Simulation summary

The recoil ejection of OSiF2(OH) from the surface of α-cristobalite SiO2(101) with 4.9 F per nm², then modified (added HF: 3.7 per nm²) (kick along the outward normal to the group OSiF2(OH) as a whole, which has 1 O-Si bond to the surface and whose O lies 2.60 Å below the highest atom, 1.63 nm² cell at 0 K, one trajectory after a recoil of 12.48 eV) was studied in r²SCAN molecular dynamics, where its backward pull on the OSiF2(OH) unit 152.47 fs into the trajectory equals 0.55 eV/Å, its backward pull on the OSiF2(OH) unit 195.97 fs into the trajectory equals 0.67 eV/Å and its backward pull on the OSiF2(OH) unit 248.18 fs into the trajectory equals 0.31 eV/Å.